cubic yttria, Vac$_\text{O}$-Vac$_\text{Y}$ pair, charge -2, spin 1/2, on the Y site with 6 O at a mean 2.28 Å, about C1 symmetry, nucleus: Y with 5 O at 2.22 to 2.30 Å, 4.2 Å from the atom with the most spin by HSE06 hybrid DFT (remark: hardly checked against measurements for such a metal; the orbital term is left out, and may be large; the isotropic part lacks core polarization) → isotropic part of the ⁸⁹Y hyperfine tensor -85.6 MHz, ⁸⁹Y uniaxial hyperfine constant (A∥ − a$_{iso}$)/2 -6.89 MHz